{"compound": "Co₂ZrSi₂ (cobalt zirconium silicide)", "space_group": "#139", "system": "Ag_Zr center, sublattice concentration 1/5", "method": "LDA", "density of states within about 0.4 eV of the Fermi energy [states/eV per atom]": 0.565}
{"compound": "KH4MnO2Cl3", "space_group": "P-1", "system": "neutral He interstitial, 44-atom cell", "method": "PBEsol+DMFT", "maximum PM-phase persistent d-shell moment [μB]": 4.870, "largest instantaneous d-shell magnetic moment [μB]": 4.883}